r2SCAN meta-GGA run on InGaZnO4 (amorphous, low density, 5.24 g/cm³), Zn atom (with a share of the trapped electrons; neighbours O at 1.90, 1.93, 1.97 and 2.24 Å; nearest metal Ga at 3.19 Å; 2.46 Å from the defect) at an O vacancy (charge 0; the missing O was bonded to 2 In and 2 Zn; nearest metals In at 1.8 Å, In at 2.2 Å, Zn at 2.5 Å and Zn at 2.6 Å) (remark: such values missed their lab check; a learned potential made the glass) finished: ⁶⁷Zn C_Q = 31.3 MHz, η_Q = 0.39